Formula, Space group, Functional, Result
InGaSSe, R3m, vdW-DF3-opt1, volume 25 Å³/atom
NbOsP, F-43m, GGA-PBEsol, energy of formation -0.4 eV/atom